Task: estimate the optB88-vdW//rev-vdW-DF2 result for the reaction MoH2(Cp)* → MoH2* + (Cp)* on Mo(321) (remark: the same calculation in rev-vdW-DF2 missed its lab check; the barrier may be far too high, as the path may not begin at the reactant's lowest pose; DFT didn't follow the whole path).
Answer: barrier height from the adsorbed reactant to the transition state 1.17 eV

Q: What does RPBE//rev-vdW-DF2 give for cyclo[C(C)CHCHC(CC)CHCH](ads) → CHCHC(CC)CHCHCC(ads) on Ru(0001)?
A: The barrier height from the adsorbed reactant to the transition state is 1.28 eV.